Computed values

formula  system  theory  remark  adsorption energy before reaction (negative if bound) [eV]  energy of the product relative to the separated reactants [eV]
amorphous SiO2 at a free-OH density of 1.4 nm⁻²  ligand transfer O* + BBr3 → O-BBr2* + Br*, which hands Br to a top Si atom (originally bonded to 4 O), 1.45 nm² cell  rev-vdW-DF2//r2SCAN+rVV10  not checked against measurements; one patch of a glass that a learned potential made; the site is in a strained three-membered ring; the surface is metastable, as it has a lower form  -0.43  -1.65